Calculated properties

TeSeO4 in P4_2/m, window: 120 400 by r2SCAN -> highest Γ-point phonon frequency without LO–TO splitting 907 cm-1
LiReO4·H2O in P-1 by r2SCAN -> highest Γ-point phonon frequency without LO–TO splitting 3768 cm-1, phonon frequency ω of the strongest Raman-active mode with 700 < ω < 1400 cm⁻¹ 1017 cm-1, differential Raman cross-section per unit volume of the most intense peak between 700 and 1400 cm⁻¹ 127.9 10⁻⁹ per cm and steradian, total Raman dS/dΩ (non-LO modes, 700–1400 cm⁻¹) 189.6 10⁻⁹ per cm and steradian, area of the dominant Raman band in the 700–1400 cm⁻¹ window normalised to the whole-spectrum area 26 %
BaCd2Pb2 in I4/mmm by r2SCAN+rVV10 -> highest Γ-point phonon frequency without LO–TO splitting 114 cm-1, lowest optical phonon frequency -34 cm-1
ordered SiNI0.5Cl0.5 in Pc by r2SCAN+rVV10 -> highest Γ-point phonon frequency without LO–TO splitting 989 cm-1, phonon frequency ω of the strongest Raman-active mode with 120 < ω < 400 cm⁻¹ 155 cm-1, differential Raman cross-section per unit volume of the most intense peak between 120 and 400 cm⁻¹ 309.1 10⁻⁹ per cm and steradian, total Raman dS/dΩ (non-LO modes, 120–400 cm⁻¹) 568.8 10⁻⁹ per cm and steradian, area of the dominant Raman band in the 120–400 cm⁻¹ window normalised to the whole-spectrum area 30 %